First-principles data

compound	symmetry	functional	remark	magnetic moment per atom [Bohr magnetons per atom]
Ba3P14	C2/m	r²SCAN+rVV10	-	0.00
SbTeI	C2/m, monoclinic	r²SCANh	-	0.00
MnCuNaS₂	P2/m, monoclinic	PBE	-	0.00
LaAs₂	C2/m, monoclinic	r2SCAN	-	0.00
Li₂N₃	Pm3̄, cubic	r2SCAN	-	0.26
Pt₄BaB₄	I4/m, tetragonal	r2SCAN	-	0.00
Cs₃P₇	R32, rhombohedral	r²SCAN+rVV10	-	0.00
zinc-blende InAs	F-43m	PBE	-	0.00
TiRbF₄	P4/mbm, tetragonal	r²SCAN+U	-	0.00
V₂AgLiCl₆	R3, rhombohedral	r²SCAN+U	-	0.00
FeTlO₂	R32, rhombohedral	r²SCAN+U	-	0.00
ZnMnSb	P2₁/m, monoclinic	r2SCAN	-	0.00
HfEuO₃	R3̄c, rhombohedral	r2SCAN	-	1.40
TcTiPb₂O₆	Amm2, orthorhombic	r²SCAN+U	-	0.00
WFeCl₆	C2/c, monoclinic	r²SCAN+U+rVV10	the magnetic order is undecided	0.25
ClO₂IrF₆	Pmmn, orthorhombic	r²SCAN+rVV10	the magnetic order is undecided	0.00